First-principles data

hexagonal 2H-WSe2 (P63/mmc) with Se sites 2.08% occupied by Ge (6.7×10²⁰ dopants/cm³), bulk layered structure, periodically repeated neutral impurities, r2SCAN+rVV10 lattice of the pure host, spin-orbit coupling not included
functional: TASK on r2SCAN+rVV10 geometries
remark: not checked against measurements; the valence band edge is ill-defined
Ev(doped) − Ev(undoped) for the lowest sublevel of the split edge: -0.094 eV
weight of the lowest split VBM level in the spectral function: 81 %
doping-induced shift of the second-lowest sublevel of the split valence band edge: 0.639 eV
second-lowest-sublevel spectral weight of the split valence band edge Ev: 18 %

Al (Fm-3m, cubic), (111) cleavage with S replacing Al atoms at the fracture plane, 3.63 S atoms/nm² (1 per 4 primitive in-plane cells), charge-neutral supercell, cleavage plane between atomic layers 2.30 Å apart, S in the crystal prior to cleavage
functional: r²SCAN
remark: estimated from the stress that remains
length increase ΔL perpendicular to the sheet: 0.31 Å

amorphous In-Ga-Zn-O (In:Ga:Zn = 1:1:2), O atom (bonded to 1 In, 1 Ga and 1 Zn; 3.34 Å from the defect) at an O vacancy (charge 0; the missing O was bonded to 2 In, 1 Ga and 1 Zn; nearest metals Ga at 1.6 Å, In at 1.9 Å, Zn at 2.3 Å, In at 2.7 Å and Ga at 3.0 Å)
functional: LAK on r2SCAN geometries
remark: such values missed their lab check; a learned potential made the glass; includes a lasting rearrangement of the glass
¹⁷O quadrupolar coupling constant C_Q: 5.19 MHz

Si vacancy with added H near the interface of SiO2 on 4H-SiC(11-20), 2.3 Å deep in the 4H-SiC, measured from interface 1
functional: HSE06
remark: one site in one model; the passivant doesn't stay bonded at the defect; the defect moves or rebonds away from this site; its rebonding leaves an atom further out short of a bond; its depth differs with its charge; this method missed its lab check
isotropic part of the C-13 hyperfine tensor on the atom with the most spin, charge state +2: 107.2 MHz